Calculated properties

[rVV10] orthorhombic AgHS (space group Aem2, #39), (100) biaxial strain, ε = -0.75%: calculated direct band gap = 2.134 eV
[DFT (PBEsol)] Na2HfWO6 (space group R-3): direction-averaged optical dielectric constant = 5.261, long-wavelength refractive index n∞ averaged over polarisation directions = 2.294, ne − no = 0.024
[DFT (PBEsol)] Ba2SrAl2MoO9 (space group P-3m1): calculated energy gap = 1.55 eV
[r²SCAN+D3(BJ)] trigonal AlPSiS (space group P3m1, #156) (remark: without LO-TO splitting): top zone-centre optical mode = 535 cm⁻¹
[DFT (PBEsol)] MgCd2As2 (space group P-3m1): lowest zone-center optical phonon frequency (negative if imaginary) = 65.56 cm⁻¹
[BEEF-vdW] KLaSe2 (space group P63/mmc): cell volume per atom = 33.6 A^3/atom
[DFT (PBEsol)] YCoP2 (space group I-4m2): elastic tensor component C13 = 96.55 GPa, elastic tensor component C33 = 216.1 GPa, elastic tensor component C44 = 97.97 GPa, VRH Poisson's ratio = 0.251, longitudinal wave velocity of the polycrystalline aggregate = 6.789 km s⁻¹, polycrystalline shear wave velocity = 3.912 km s⁻¹
[DFT (r2SCAN)] CuAu-ordered CuGaS2 (space group P-4m2): hole conductivity effective mass (directional harmonic mean) = 0.431 mₑ [observed: CuGaS2 (phase not stated): hole mass = 0.69 m_e (average)]
[DFT (r2SCAN)] Zr2P2TeSe (space group Imm2): cell volume per atom = 20.6 A^3/atom
[DFT (PBEsol)] trigonal BaSrPt2Ga2 (space group P-3m1, #164): average DOS within approximately ±0.2 eV of the Fermi level = 0.531 states/eV per atom, G_VRH = 17.44 GPa, aggregate Young's modulus Y (VRH) = 48.09 GPa, elastic tensor component C11 = 119.7 GPa, elastic tensor component C12 = 87.02 GPa, elastic tensor component C13 = 43.13 GPa
[DFT (PBEsol)] LaPbO2Br (space group I4mm), +1% biaxial strain in the (001) plane (remark: without LO-TO splitting): top zone-centre optical mode = 412 cm⁻¹
[hybrid DFT (HSE06)] rhombohedral Zn3Al2O6 (space group R3m, #160), cell parameters taken from Zn3Ga2O6: calculated direct band gap = 3.393 eV